DFT results

At the r2SCAN+rVV10 level, a surface O atom (bonded to 3 Hf, and to Hf of the adsorbate; 1.3 Å below the adsorbate-free surface's top heavy atom) beside the adsorbed product of the step O-H* + Hf(NEtMe)4 → O-Hf(NEtMe)3* + HNEtMe on OH-terminated m-HfO2(-111) (terminal OH: 2.3 nm⁻², bridging OH: 2.3 nm⁻²) (adsorbate coverage of 0.76 per nm²) (remark: the product may have lower forms) shows a shortest O–Hf bond length of 2.20 Å, a length of the longest oxygen–hafnium bond of 2.28 Å and a bond length between surface O and adsorbate Hf of 2.20 Å.